First-principles data

At the AM05 level, the fcc Cu(110) surface (7.6 Å thin film) (remark: doubtful: it includes the strain energy of another functional's geometry) shows a surface energy per unit area of 1.91 J m⁻². Measurements on Cu (Fm-3m) find a mean surface energy of 1.67 J/m² (solid-vapour, used for boundary data at 1065 C).